Simulation summary

* Bi₁₂GeO₂₀ (110) surface in I23, a half layer of Bi termination above 3 O: r2SCAN occupied surface-state energy referenced to the valence band top 0.13 eV, mean in-plane tensile surface stress 0.0 N/m
* TaCaO₂N (110) surface in Pmc2₁, O (out of Ca₂ON) termination above Ta, ON, Ca₂N (out of Ca₂ON) and O, from the bulk band edges: HSE06 EA 1.65 eV
* AlAuS₂ (101̄1) surface in P6₃/mmc, a half layer of Al termination above S, from the bulk band edges: r2SCAN VBM depth below vacuum 6.00 eV
* NbCa₂N₃ in C2/c, neutral missing nitrogen atom, Wyckoff site 8f, x = 0.14, y = 0.44, z = 0.06, N-rich chemical potential: r2SCAN unrelaxed E_form 4.05 eV
* AlCoFe₁₄ (111) surface in Cmmm, Fe₇Co termination above Fe₇Al: r2SCAN work function 4.86 eV
* Cu3V2O8 in P21/c, (001) surface, ending in O (out of VO) over O, V (out of VO) and Cu: r2SCAN out-of-plane displacement of outer oxygen atoms (positive away from the slab centre) 0.00 Å
* Ba3CaPdO6 in R-3c, (02-21) surface, ending in O over BaCa, from the bulk band edges: HSE06 EA 1.65 eV
* alpha-Al₂O₃, fluorine on the oxygen site paired with the oxygen self-interstitial: r2SCAN (remark: the host may rearrange around F_O–O_i(+1)) E_bind for F_O¹⁺ + Oᵢ⁰ ⇌ (F_O–Oᵢ)¹⁺ (> 0 is attractive) 0.39 eV
* Al2GeSe in I-42d, interstitial Ge: r²SCAN with HSE06 band edges zero-phonon line for hole capture in charge state 0 1.02 eV, lattice relaxation energy for hole capture by the 0 charge state 0.32 eV, average phonon energy ⟨ħω⟩ for hole trapping at a defect of charge 0 25 meV, lower limit on the Huang–Rhys factor for hole capture by a center of charge 0 12.8, classical hole capture barrier (q = 0) 0.39 eV, emission peak energy for radiative hole capture in charge state 0 0.70 eV
* ScCo2 in Fd-3m, (110) surface, ending in half a plane of Co over ScCo: r2SCAN work function 3.89 eV
* BeCdTe₂ (010) surface in Pmc2₁, Te termination above Be, from the bulk band edges: r²SCAN+rVV10 EA 3.50 eV
* LaPO4 in P6222, (10-10) surface, ending in 2 O over LaP, from the bulk band edges: HSE06 VBM depth below vacuum 8.37 eV
* Rh₂HoGe₂ (001) surface in I4/mmm, a half layer of Ho termination above Ge: r2SCAN out-of-plane displacement of outer holmium atoms (positive away from the slab centre) -0.60 Å
* MoVGa₂O₆ (110) surface in C2/c, O termination above V: r²SCAN+U out-of-plane displacement of outer oxygen atoms (positive away from the slab centre) -0.01 Å
* 2-MnP₄, missing phosphorus atom, 2i site at (0.3, 0.65, 0.42): r²SCAN with HSE06 band edges (remark: further charges may be stable) trap level Et − Ev (2−/0) 1.00 eV, trap depth Ec − Et (2−/0) 0.53 eV, trap level Et − Ev (3−/2−) 1.43 eV, trap depth Ec − Et (3−/2−) 0.10 eV
* AgLaBaSe₂S in Cmcm, magnesium on the lanthanum site, under the most favorable growth conditions for the defect: r²SCAN+rVV10 with HSE06 band edges (remark: further charges may be stable) formation energy (charge 0, Fermi level at VBM) 1.45 eV, formation energy (charge -1, Fermi level at VBM) 1.81 eV
* C10H12CdN4O4 in P-1, H vacancy, site 2i at 0.32 0.55 0.2, in equilibrium with the phases into which the crystal would decompose: r²SCAN+rVV10 with HSE06 band edges E_form (EF at midgap) 1.56 eV
* beta-TeO2 in Pbca, (021) surface, ending in O over Te, from the bulk band edges: r²SCAN+rVV10 EA 2.82 eV
* SnLi₂F₆ (110) surface in P4₂/mnm, F (out of 3 F) termination above 2 F (out of 3 F) and Li₄Sn₂F₆, from the bulk band edges: HSE06 VBM depth below vacuum 11.96 eV
* tetragonal rutile SnO₂, fluorine on the oxygen site paired with a missing oxygen atom: PBE0 E_bind for F_O¹⁺ + v_O²⁺ ⇌ (F_O–v_O)³⁺ (> 0 is attractive) -0.55 eV, E_bind for F_O¹⁺ + v_O⁰ ⇌ (F_O–v_O)¹⁺ (> 0 is attractive) 0.37 eV
* ScInTe2 in R3m, (01-12) surface, ending in half a plane of In over Te: r²SCAN+rVV10 work function 4.23 eV
* (V₀.₈₇₅Al₀.₁₂₅)₂O₃ in C2/c, configurationally random alloy: r²SCAN+U mean separation between nearest-neighbor vanadium and oxygen atoms 2.02 Å, mean separation between nearest-neighbor aluminum and oxygen atoms 1.95 Å
* 4H-SiC, yttrium on the carbon site, at (0, 0, 0.19) on Wyckoff site 2a, growth optimized to form this defect: r²SCAN with HSE06 band edges (remark: further charges may be stable) E_form (EF at midgap) 10.50 eV
* ZnGaInO₄ in P2/m, missing zinc atom paired with a missing zinc atom, alloy in an ordered configuration: HSE06 (remark: v_Zn–v_Zn(0) can rearrange into a lower defect; v_Zn–v_Zn can rearrange into a lower defect; shallow levels aren't counted) highest thermodynamically stable charge state 0 e
* Fe₅Si₂B (101) surface in I4/mcm, Fe termination above Si: r2SCAN work function 4.31 eV
* NbCuS₃ in Pnma, copper-on-niobium antisite defect: r²SCAN with HSE06 band edges number of unpaired spins in charge state +1 1, number of unpaired spins in charge state 0 0.00, number of unpaired spins in charge state -3 1
* GaBiF₆ (112̄0) surface in R3̄, F termination above 2 F, from the bulk band edges: HSE06 VBM depth below vacuum 9.51 eV
* NbGaO₄ in C2/m, fluorine on the oxygen site, 4i site at (0.14, 0, 0.02): r²SCAN with HSE06 band edges (remark: further charges may be stable) trap level Et − Ev (0/1+) 4.09 eV, donor ionization energy (0/1+) 1.03 eV
* CoP₂ (001) surface in P2₁/c, P termination above P and Co: r2SCAN mean in-plane tensile surface stress -1.1 N/m
* spurrite Ca₅Si₂O₁₁C (101̄) surface, 2 Ca termination above CaO₂: r2SCAN surface energy 0.98 J/m^2
* La2ZnSnO6 in R-3, (10-14) surface, ending in 2 O over La2ZnSnO2: r2SCAN unoccupied surface-state position below the conduction band edge 0.88 eV, mean in-plane tensile surface stress 1.5 N/m
* GeSiSe₃ in P3̄1m: r²SCAN+rVV10 layer thickness d (between outermost atomic centres) 3.51 Å, lattice strain on going from bulk to free-standing monolayer -0.2 %, interlayer distance in the bulk crystal 6.65 Å, distance of closest approach between atoms of different layers 3.72 Å